[WC] KCuO (space group F-43m): lowest optical-branch frequency at the BZ center (negative for an imaginary mode) = -41.91 cm^-1
[PET-MAD-S 1.6 (machine-learned potential)] ordered Sc0.5Al1.5BN3 (space group Cm): lowest optical-branch frequency at the BZ center (negative for an imaginary mode) = -60.41 cm^-1
[PBE] ordered Sn0.5Ge0.5O2 (space group Pmn21): lowest optical-branch frequency at the BZ center (negative for an imaginary mode) = 114.0 cm^-1
[PBEsol] α-magnesium orthosilicate, at p = 1.5 GPa: lowest optical-branch frequency at the BZ center (negative for an imaginary mode) = 100.9 cm^-1, relative permittivity εr (electronic contribution, averaged over directions) = 2.871, long-wavelength index of refraction (isotropic average) = 1.694 [experimental value: Mg2SiO4 (forsterite, Pnma) at ambient pressure: refractive index 1.66 (at 589 nm)]
[PET-OMat-S+D3(BJ) (machine-learned potential)] ScCuTe2 (space group P3m1), +1% strain applied along the [11-20] axis: lowest optical-branch frequency at the BZ center (negative for an imaginary mode) = 69.80 cm^-1
[PET-OMat-S+D3(BJ) (machine-learned potential)] Al12P6As3BiSb2 (space group P1): lowest optical-branch frequency at the BZ center (negative for an imaginary mode) = 36.77 cm^-1
[LDA] Zn3S2Se (space group P3m1): lowest optical-branch frequency at the BZ center (negative for an imaginary mode) = 52.46 cm^-1
[PET-OMAD-S (machine-learned potential)] orthorhombic platinum silicide (space group Pnma), biaxially strained by -2% in the (001) plane: lowest optical-branch frequency at the BZ center (negative for an imaginary mode) = 27.44 cm^-1